Calculated properties

## CuScCaSe<sub>3</sub> (P2<sub>1</sub>/m)
DFT-PBEsol results
elastic Debye temperature: 287.6 K